Calculated properties

Q: What does DFT-r2SCAN give for monoclinic (P21/c) Hf0.5Zr0.5O2 with Ca on 3.12% of the cation sites and compensating vacancies on 1.56% of the O sites (clamped to the polar phase's (001) plane at +1% biaxial strain, in its own lowest orientation, one quasi-random Zr16Hf15CaO63 cell) (remark: not checked against measurements)?
A: The shortest axis of the pseudocubic unit cell is 5.106 Å, the length of the middle pseudocubic axis is 5.271 Å and the long-axis lattice parameter of the pseudocubic cell is 5.322 Å.

Task: estimate the DFT-r2SCAN result for HfO2 with the monoclinic P21/c structure, In acceptors on 6.25% of the cation sublattice, O-site vacancies (1.56%) providing charge compensation (on a (111) polar-phase template at -2% epitaxial strain, in its own energetically favored orientation, one Hf30In2O63 quasirandom configuration) (remark: not checked against measurements; the monoclinic phase is strongly distorted).
Answer: shortest axis of the pseudocubic unit cell 5.040 Å, length of the middle pseudocubic axis 5.156 Å and long-axis lattice parameter of the pseudocubic cell 5.357 Å